Calculated properties

Within HSE, monoclinic Li2Cu2TeO6 [C2/m] is found to have a calculated direct band gap of 3.97 eV and a calculated Eg^SOC of 3.91 eV.
orthorhombic CsFeCl4 [Pnma] was studied in HSE, where its calculated direct band gap equals 3.70 eV.
Within HSE, trigonal ScAgPo2 [P-3m1] is found to have a calculated direct band gap of 1.24 eV and a calculated Eg^SOC of 0.00 eV.
Within HSE, cubic double perovskite Sr2NiIrO6 is found to have a calculated direct band gap of 1.89 eV.
Within HSE, monoclinic Ag2CuPt2O6 [C2/m] is found to have a calculated direct band gap of 2.66 eV and a calculated Eg^SOC of 2.49 eV.
Within GW (G0W0@HSE06), orthorhombic PbO2 [Pnma] is found to have a calculated direct band gap of 0.80 eV, a renormalisation factor Z at the valence-band maximum of 0.71 and a quasiparticle renormalization factor Z at the CBM of 0.77.
Within HSE, monoclinic MgVF5 [C2/c] is found to have a calculated direct band gap of 3.72 eV.
Within r2SCAN+U, triclinic Ni3(AsO4)2 [P-1] is found to have a calculated direct band gap of 3.00 eV.